Calculated properties

SmPtP (P-6m2) by r2SCAN meta-GGA (remark: 4f moments left out) => magnetic moment per atom 0.00 μB per atom
Zr10Sb7 (Pmma), no spin by r2SCAN meta-GGA => volume per atom 22.4 A^3/atom